r2SCAN+rVV10 predicts that SiMe4 adsorbed on amorphous Al2O3 with 7.2 F per nm² (molecular adsorption, coverage 0.90 nm⁻²) (remark: one small patch, and a learned potential made the glass; the surface is metastable, as it has a lower form) has a shortest C-Al bond length between adsorbate and surface of 2.61 angstrom and a maximum adsorption-induced Si–C bond length change of 0.027 angstrom.

rev-vdW-DF2 predicts that CHCN on Al/Cu-terminated θ-CuAl2(101) has a minimum adsorbate–surface C–Al distance of 2.02 angstrom, a minimum adsorbate–surface C–Cu distance of 2.10 angstrom, a minimum adsorbate–surface N–Al distance of 1.91 angstrom, an intramolecular C–H bond length of the adsorbed species of 1.09 angstrom, a C-C bond length of the adsorbed species of 1.36 angstrom and an intramolecular C–N bond length of the adsorbed species of 1.20 angstrom.

rev-vdW-DF2 gives CH3C adsorbed on the Al-terminated Ni2Al3(10-11) surface a minimum adsorbate–surface C–Al distance of 2.06 angstrom, a C-C bond length of the adsorbed species of 1.56 angstrom and an intramolecular C–H bond length of the adsorbed species of 1.10 angstrom.

rev-vdW-DF2 predicts that C2 adsorbed on (110)-oriented, Al/Ir-terminated IrAl after predeposition of 15.6 Al atoms per nm² (supercell area of 1.02 nm²) (remark: the surface itself rearranges) has a minimum adsorbate–surface C–Al distance of 2.02 angstrom and a C-C bond length of the adsorbed species of 1.30 angstrom.

rev-vdW-DF2 gives CH3C adsorbed on Al-terminated D023-ZrAl3(110) a minimum adsorbate–surface C–Al distance of 1.92 angstrom, a minimum adsorbate–surface C–Zr distance of 2.52 angstrom, a C-C bond length of the adsorbed species of 1.54 angstrom and an intramolecular C–H bond length of the adsorbed species of 1.10 angstrom.

rev-vdW-DF2 predicts that CH3 adsorbed on Al-terminated Al3Ta(110) precovered with 9.3 C per nm² (1.4 nm² cell) (remark: the surface itself rearranges; the layer rearranges into a lower form than its reference; the layer has a lower arrangement that the search missed; the search may have missed a lower arrangement of the layer; may include a further rebuilding of the surface) has a minimum adsorbate–surface C–Al distance of 1.99 angstrom and a d_max(C-H) within the adsorbate of 1.11 angstrom.

rev-vdW-DF2 predicts that CH2CHCH adsorbed on (110)-oriented, Al/Rh-terminated RhAl after predeposition of 11.9 Al atoms per nm² (supercell area of 1.01 nm²) has a minimum adsorbate–surface C–Al distance of 2.03 angstrom, a d_max(C-H) within the adsorbate of 1.11 angstrom and a largest C-C bond length inside the adsorbate of 1.49 angstrom.

r2SCAN+rVV10 gives SiMe3Cl adsorbed on AlN(0001), with three F for every four top Al atoms (coverage 1.00 per nm², intact) (remark: the slab has an unscreened polarization field; at best metastable, as a reacted form is lower in r2SCAN+rVV10; a bond of the surface opens) a shortest C-Al bond length between adsorbate and surface of 2.35 angstrom, a shortest Cl-Al bond length between adsorbate and surface of 2.33 angstrom, a maximum adsorption-induced Si–Cl bond length change of 0.067 angstrom, a maximum adsorption-induced Si–C bond length change of -0.023 angstrom and a maximum adsorption-induced C–H bond length change of 0.015 angstrom.

rev-vdW-DF2 gives CH3CHCHC(CH3)O adsorbed on Al/Cu-terminated η2-CuAl(001) (axes b < c < a) a minimum adsorbate–surface C–Al distance of 2.04 angstrom, a minimum adsorbate–surface O–Al distance of 1.81 angstrom, a largest C-C bond length inside the adsorbate of 1.53 angstrom and an intramolecular C–O bond length of the adsorbed species of 1.32 angstrom.

rev-vdW-DF2 predicts that CH3N(CH3)CH2CHNCH2 adsorbed on the Al-terminated NiAl(100) surface has a minimum adsorbate–surface C–Al distance of 2.08 angstrom, a minimum adsorbate–surface N–Al distance of 1.89 angstrom, a d_max(C-N) within the adsorbate of 1.50 angstrom and a C-C bond length of the adsorbed species of 1.53 angstrom.